First-principles data

Ti4Si2SnPb (space group P2/m, monoclinic) was studied in DFT (PBEsol), where its bulk modulus B_0 equals 100 GPa.
Within DFT (r2SCAN), Ba5Al6 (space group P-6m2, hexagonal) is found to have a bulk modulus B_0 of 29 GPa.
Within DFT (r2SCAN), ScTiGeN (space group P-3m1, trigonal) is found to have a bulk modulus B_0 of 145 GPa.
TaMoSi (space group Pnma) was studied in PET-OMat-S (machine-learned potential), where its bulk modulus B_0 equals 220 GPa.
SiSe2 (space group P-3m1, trigonal) was studied in DFT-LDA, where its bulk modulus B_0 equals 43 GPa.
Within PET-OMAD-S (machine-learned potential), Pb2Sn2HgTe5 (space group P1, triclinic) is found to have a bulk modulus B_0 of 41 GPa.
Sc5Co4Pb (space group P4/mmm) was studied in DFT (PBEsol), where its bulk modulus B_0 equals 95 GPa.
Within PET-OMat-S (machine-learned potential), MnN (space group I4/mmm, tetragonal) is found to have a bulk modulus B_0 of 137 GPa.
Within DFT (r2SCAN), Ca3YTe4 (space group Cmmm, orthorhombic) is found to have a bulk modulus B_0 of 46 GPa.
Within PET-OMat-S (machine-learned potential), Co2NiSi2 (space group R3m, rhombohedral) is found to have a bulk modulus B_0 of 195 GPa.
ReMoPBi3 (space group Cm, monoclinic) was studied in MACE-MPA-0 (machine-learned potential), where its bulk modulus B_0 equals 60 GPa.
Within DFT (PBEsol), Nb6MgPd3 (space group Amm2, orthorhombic) is found to have a bulk modulus B_0 of 170 GPa.